Simulation summary

Calculations on In in dilute solid solution in DyTiGe (P4/nmm, #129) with r2SCAN (remark: it replaces Ge) yield a solution energy referenced to the solute chemical potential at saturation of 0.46 eV and a volume change of the host lattice of 9.4 Å³ per solute atom.
Calculations on Fe in dilute solid solution in HfAl4C4 (P-3m1, #164) with r2SCAN (remark: it replaces Al) yield a solution energy referenced to the solute chemical potential at saturation of 1.64 eV, a volume change of the host lattice of -0.6 Å³ per solute atom and a magnetic moment of the solute atom of 3.0 μB.
With r2SCAN, we obtain for P in dilute solid solution in NbN (Fm-3m, #225) (remark: it replaces N) a solution energy referenced to the solute chemical potential at saturation of 2.57 eV and a volume change of the host lattice of 12.0 Å³ per solute atom.
Calculations on Pt in dilute solid solution in ordered Hf0.25Ti0.75N (Pm-3m, #221) with r2SCAN (remark: it replaces N) yield a solution energy referenced to the solute chemical potential at saturation of 3.38 eV and a volume change of the host lattice of 15.0 Å³ per solute atom.
With r2SCAN, we obtain for Ni in dilute solid solution in Hf5Al3N (P6_3/mcm, #193) (remark: it replaces Hf) a solution energy referenced to the solute chemical potential at saturation of 1.05 eV and a volume change of the host lattice of -12.5 Å³ per solute atom.
With r2SCAN, we obtain for a dilute Mn solute in CaAg2Ge2 (I4/mmm) (remark: it replaces Ag) a solution energy referenced to the solute chemical potential at saturation of 0.04 eV, a volume change of the host lattice of -2.7 Å³ per solute atom and a magnetic moment of the solute atom of 3.9 μB.
Calculations on Rh in dilute solid solution in Zr3Zn3N (Fd-3m, #227) with r2SCAN (remark: it replaces Zn) yield a solution energy referenced to the solute chemical potential at saturation of 0.11 eV and a volume change of the host lattice of -1.2 Å³ per solute atom.
Calculations on Mo in dilute solid solution in HfRhGa (P-62m, #189) with r2SCAN (remark: it replaces Rh) yield a solution energy referenced to the solute chemical potential at saturation of 0.86 eV and a volume change of the host lattice of 2.9 Å³ per solute atom.
With r2SCAN, we obtain for dilute B at the Se position (B_Se) in Ti3Se4 (C2/m, #12) a solution energy referenced to the solute chemical potential at saturation of 2.37 eV and a volume change of the host lattice of -12.1 Å³ per solute atom.
With r2SCAN, we obtain for Mn in dilute solid solution in Sc3CoGa5 (P-62m, #189) (remark: it replaces Co) a solution energy referenced to the solute chemical potential at saturation of -0.02 eV, a volume change of the host lattice of 6.3 Å³ per solute atom and a magnetic moment of the solute atom of 3.3 μB.
With r2SCAN, we obtain for Ni in dilute solid solution in Zr3Ti2Ga3 (P6_3/mcm, #193) (remark: it replaces Ga) a solution energy referenced to the solute chemical potential at saturation of 0.67 eV, a volume change of the host lattice of -4.5 Å³ per solute atom and a magnetic moment of the solute atom of 0.3 μB.
With r2SCAN, we obtain for Se in dilute solid solution in fluorite-type NiSi2 (remark: it replaces Si) a solution energy referenced to the solute chemical potential at saturation of 2.29 eV and a volume change of the host lattice of 8.8 Å³ per solute atom.